Simulation summary

At the DFT (LDA) level, Li2BaSiSTeSe2 (Cm) shows a cell volume per atom of 24.4 Å³ per atom. At the DFT-PBEsol level, MoRuGe (P-6m2) (remark: without LO-TO splitting) shows a highest optical phonon frequency at Γ of 295 cm⁻¹. At the DFT-r2SCAN level, the Au-Ag-Sn compound Au5Ag4Sn (P3m1) shows an enthalpy of formation of 0.08 eV atom⁻¹. According to SevenNet-0 (machine-learned potential), the V-Cu-Ga compound V2CuGa (Ama2) has a cell volume per atom of 13.5 Å³ per atom.